Simulation summary

| formula | space group | case | method | remark | result |
|---|---|---|---|---|---|
| ordered Ge₀.₇₅Si₀.₂₅ | Cmcm, No. 63 | - | DFT-PBEsol | - | calculated gap between filled and empty levels 0.147 eV |
| ordered In₀.₅Al₀.₅P₀.₂₅As₀.₇₅ | P3m1, No. 156 | neutral P-on-In antisite defect (site 2 of 2), periodic cell with 32 atoms | AM05 | - | calculated gap between filled and empty levels 0.023 eV |
| Cu2SnCl6 | R3 | O substituting for Cl (site 2 of 2), 1 in 24 | optPBE-vdW | - | calculated gap between filled and empty levels 0.019 eV |
| Ca₃GeN₃ | R-3, No. 148 | neutral Ca vacancy, periodic cell with 28 atoms | DFT-r2SCAN | - | calculated gap between filled and empty levels 0.472 eV |
| AuGa5Te8 | C2 | Br substituting for Te (site 2 of 4), 1 in 16 | DFT-PBEsol | - | calculated gap between filled and empty levels 0.000 eV |
| MnCr₂SnO₆ | R3, No. 146 | Cr-site Fe (site 2 of 2), 1/8 substitution | DFT-HSE06 | - | calculated gap between filled and empty levels 2.260 eV; net spin moment of the cell 6 μB; largest spin moment on one atom 4.551 μB |
| paratellurite (TeO₂) | - | Te-site Cr, 1/8 substitution | r2SCAN+rVV10 | doubtful | calculated gap between filled and empty levels 1.065 eV |
| ordered K₁.₅Na₀.₅ZnSn | Pm, No. 6 | K-site Ca (site 3 of 3), 1/12 substitution | DFT-PBEsol | - | calculated gap between filled and empty levels 0.000 eV |